DFT results

Pt2PdNiSi4 in Pm, no. 6 by LDA => cell volume per atom 13.9 A^3/atom
Sr2MnO4 in I4/mmm, +3.38% shear strain between [100] and [001] by PBE (remark: doubtful) => reciprocal of the direction-averaged inverse hole effective mass 1.860 m_0
CuAu-ordered Ga0.5Al0.5N, -3% [001] uniaxial strain by PET-OMat-S (machine-learned potential) => energy difference ΔE with respect to the unstrained lattice 5.460 meV per atom, tension-positive uniaxial stress -4.999 GPa
GeSb2SeTe3, 2D form by rev-vdW-DF2 => average in-plane Young's modulus Y_2D 75.28 N/m